First-principles data

When SnSi<sub>5</sub> [Imm2] is calculated with PBEsol (remark: doubtful: the gap is so narrow that the bands may be inverted), the average electron effective mass is 0.26 m_e.

We ran PBE+D3(BJ) on P2Se3 [Pnma] and found that its average electron effective mass is 0.21 m_e.

We ran TPSS on RbGeI3 [Pm-3m] and found that its average electron effective mass is 0.10 m_e.

We ran BLYP+D3(BJ) on rock salt magnesium telluride and found that its average electron effective mass is 0.20 m_e.

We ran PBE on Ga3AlN4 [Pm] and found that its average electron effective mass is 0.20 m_e.

We ran r2SCAN on GeTiO3 [Pm-3m] and found that its average electron effective mass is 0.29 m_e.

When ordered Sc<sub>0.5</sub>In<sub>0.5</sub>N [R-3m] is calculated with PBEsol, the average electron effective mass is 0.71 m_e.

When CaZnO<sub>2</sub> [I4<sub>1</sub>/amd] is calculated with optB88-vdW, the average electron effective mass is 0.33 m_e.

When ordered ZrBr<sub>2.5</sub>Cl<sub>1.5</sub> [P1] (+2.4% biaxial strain in (010), no Poisson relaxation) is calculated with LDA (remark: doubtful), the average electron effective mass is 2.99 m_e.

We ran LDA on a 2D sheet of GeSnS<sub>2</sub>Se<sub>2</sub> (uniaxially strained by -1.2% along a shortest lattice vector) (remark: doubtful: the gap is so narrow that the bands may be inverted) and found that its average electron effective mass is 0.36 m_e.

We ran LDA on BaSrZr<sub>2</sub>O<sub>6</sub> [Imm2] (8 GPa) and found that its average electron effective mass is 0.62 m_e.

We ran PBE+D3(BJ) on Ga6TeSe2S3 [Cm] and found that its average electron effective mass is 0.16 m_e.

When ordered Mg<sub>0.25</sub>Zn<sub>0.75</sub>O [Cm] ((001)-plane biaxial strain: +3%) is calculated with PW91, the average electron effective mass is 0.20 m_e.

When InGa<sub>2</sub>Al<sub>2</sub>As<sub>5</sub> [Cm] is calculated with PBEsol, the average electron effective mass is 0.04 m_e.

When Hf<sub>2</sub>ZrSnO<sub>8</sub> [P1] (+0.8% [001] uniaxial strain) is calculated with r2SCAN, the average electron effective mass is 1.36 m_e.

When MnAl2Te4 [I-42m] (+3.6% shear strain between [001] and [100]) is calculated with PBEsol, the average electron effective mass is 0.71 m_e.

When HfSiC<sub>2</sub> [P3m1] is calculated with LDA, the average electron effective mass is 0.77 m_e.

When ordered GaP<sub>0.8</sub>As<sub>0.2</sub> [R3m] is calculated with r2SCAN, the average electron effective mass is 0.31 m_e.

When a 2D sheet of SnSb<sub>2</sub>S<sub>2</sub>Te<sub>2</sub> (biaxially strained in plane by +1%) is calculated with revPBE (remark: doubtful: the gap is so narrow that the bands may be inverted), the average electron effective mass is 0.26 m_e.

We ran r²SCAN+rVV10 on a 2D sheet of ordered GeSe<sub>0.5</sub>Te<sub>0.5</sub> (remark: doubtful) and found that its average electron effective mass is 0.60 m_e.

When a sheet of PbSe (+1% uniaxial strain in its plane, at right angles to a shortest lattice vector) is calculated with PBEsol, the average electron effective mass is 0.12 m_e.

When GaS (gallium(II) sulfide) [R3m] (in the GaSe lattice) is calculated with PBE+D3(BJ), the average electron effective mass is 0.18 m_e.

When Pb<sub>2</sub>ZrTiO<sub>6</sub> (PZT 50/50) [Pmm2] is calculated with PBE (remark: doubtful), the average electron effective mass is 1.15 m_e.

We ran PBE on Sc<sub>3</sub>In<sub>3</sub>AlN<sub>7</sub> [Cm] ((001)-plane biaxial strain: +2%) (remark: doubtful) and found that its average electron effective mass is 0.19 m_e.

We ran PBE on ordered TlBr<sub>0.5</sub>Cl<sub>0.5</sub> [P4/mmm] and found that its average electron effective mass is 0.23 m_e.

When Ta<sub>2</sub>O<sub>5</sub> (tantala) [Cmmm] (+4.5% biaxial strain in (001), no Poisson relaxation) is calculated with PBE (remark: doubtful), the average electron effective mass is 0.44 m_e.

We ran LDA on Rb<sub>3</sub>BrI<sub>2</sub> [P4/mmm] and found that its average electron effective mass is 0.27 m_e.

When Ta3VO10 [Pm] is calculated with GLLB-SC (remark: doubtful), the average electron effective mass is 3.03 m_e.

We ran GLLB-SC on wurtzite aluminum antimonide (-4.5% biaxial strain in (0001), no Poisson relaxation) and found that its average electron effective mass is 0.30 m_e. In experiments on unstrained AlSb (F-43m), the electron mass is 0.39 m_e (300 K).

When B1 cesium chloride is calculated with PBE+D3(BJ), the average electron effective mass is 0.41 m_e.

When Al<sub>2</sub>Ga<sub>2</sub>SiO<sub>8</sub> [C2/m] (-0.8% [100] uniaxial strain) is calculated with PBEsol, the average electron effective mass is 0.38 m_e.

When Cs2RbYCl6 [Fm-3m] is calculated with GLLB-SC, the average electron effective mass is 0.48 m_e.